Calculated properties

1. orthorhombic Ba3Ir4Ge16 (Fmmm, #69), yttrium-on-barium substitution (18-fold site), 1 out of 6: r2SCAN lattice parameter a 9.215 Å, unit cell dimension b 9.219 Å, c 22.44 Å, mean dopant-site bond length (CN = 18) 3.460 Å, change in cell volume per atom -0.989 %
2. hexagonal Sc3Ni2In4 (P-6, #174): r2SCAN lattice parameter a 7.547 Å, c 3.501 Å
3. tetragonal AlAs (P42/mnm, #136): r2SCAN lattice parameter a 6.892 Å, c 4.032 Å
4. BaYCuSe3 (Cmcm), Cs substituting for Ba, 1 in 6: r2SCAN lattice parameter a 4.154 Å, unit cell dimension b 14.25 Å, c 10.68 Å, mean dopant-site bond length (CN = 6) 3.423 Å, change in cell volume per atom 1.541 %
5. Pt2PdTe6 (P-31m): r2SCAN+D3(BJ) lattice parameter a 7.000 Å, c 5.240 Å, volumetric mass density 9.424 g/cm3, average nearest-neighbour interatomic distance 2.698 Å, average distance from Te to its 3 nearest neighbors 2.703 Å
6. tetragonal LaZrSi (P4/nmm, #129): r2SCAN lattice parameter a 4.328 Å, c 8.044 Å, volumetric mass density 5.691 g/cm3, average nearest-neighbour interatomic distance 2.971 Å, separation of the closest pair of atoms 2.845 Å
7. trigonal Pd2P (P31m, #157): PBEsol lattice parameter a 6.393 Å, c 3.559 Å
8. tetragonal In3NP2 (I-4m2, #119), gallium-on-indium substitution (next to 2 N and 2 P), 1 out of 15: r2SCAN lattice parameter a 3.952 Å, c 16.55 Å, mean dopant-site bond length (CN = 4) 2.205 Å, change in cell volume per atom -1.753 %
9. trigonal HfZrCN (P3m1, #156), molybdenum-on-hafnium substitution (next to 6 C), 1 out of 8: r2SCAN lattice parameter a 3.200 Å, c 10.95 Å, mean dopant-site bond length (CN = 6) 2.251 Å, change in cell volume per atom -1.473 %
10. orthorhombic BaGa2O4 (Ama2, #40): PBEsol lattice parameter a 8.827 Å, unit cell dimension b 9.272 Å, c 5.338 Å
11. tetragonal LaCu2O4 (I41/a, #88): r2SCAN lattice parameter a 5.877 Å, c 9.738 Å
12. tetragonal V3RhAu (I4mm, #107): r2SCAN lattice parameter a 3.035 Å, c 15.42 Å
13. trigonal NbSn2S3Se3 (P3m1, #156): r2SCAN+D3(BJ) lattice parameter a 3.638 Å, c 18.16 Å
14. cubic TiMnIrSn (F-43m, #216): r2SCAN lattice parameter a 6.195 Å
15. tetragonal Rh2CuAl (P4/mmm, #123): r2SCAN lattice parameter a 4.177 Å, c 2.963 Å
16. orthorhombic ZrF4 (Ccce, #68): HSE06+D3 lattice parameter a 4.981 Å, unit cell dimension b 9.998 Å, c 4.974 Å, volumetric mass density 4.484 g/cm3, average nearest-neighbour interatomic distance 2.112 Å, average interlayer distance d 4.999 Å; vs experiment: ZrF4 (monoclinic, C2/c): density 4.6 g/cm³ (single crystal)
17. MnPdNi2 (P4/mmm): PBEsol lattice parameter a 3.642 Å, c 3.619 Å
18. WN2 (Fd-3m), Ta substituting for W, 1 in 8: r2SCAN lattice parameter a 8.548 Å, mean dopant-site bond length (CN = 4) 1.915 Å, change in cell volume per atom 1.570 %
19. rhombohedral YO (R-3m, #166): r2SCAN lattice parameter a 3.594 Å, c 19.38 Å, volumetric mass density 4.822 g/cm3, average nearest-neighbour interatomic distance 2.224 Å, separation of the closest pair of atoms 2.192 Å
20. hexagonal LiNbO2 (P63/mmc, #194), rhenium-on-lithium substitution, 1 out of 8: r2SCAN lattice parameter a 2.923 Å, mean dopant-site bond length (CN = 6) 2.190 Å, change in cell volume per atom 1.523 %
21. monoclinic Mg5Ag6Al (C2/m, #12), tin-on-magnesium substitution (site 3 of 3), 1 out of 10: r2SCAN lattice parameter a 8.156 Å, unit cell dimension b 13.76 Å, c 4.611 Å, mean dopant-site bond length (CN = 14) 3.100 Å, change in cell volume per atom 1.190 %
22. hexagonal Ga2TeSe (P63mc, #186), biaxially strained by +0.8% in the (0001) plane: rev-vdW-DF2 lattice parameter a 3.987 Å, c 16.38 Å
23. hexagonal LaNi2In (P63/mmc, #194): r2SCAN lattice parameter a 4.451 Å, c 9.356 Å, volumetric mass density 7.679 g/cm3, average nearest-neighbour interatomic distance 2.645 Å, separation of the closest pair of atoms 2.605 Å
24. tetragonal Mn2CoGe (P4/mmm, #123), indium-on-germanium substitution, 1 out of 8: PBEsol lattice parameter a 3.599 Å, c 3.632 Å, mean dopant-site bond length (CN = 12) 2.629 Å, change in cell volume per atom 1.818 %